Calculated properties

At the r2SCAN level, barium cadmium copper arsenide (BaCdCuAs2) (space group I-4m2, No. 119) shows a heat of formation of -0.61 eV atom⁻¹.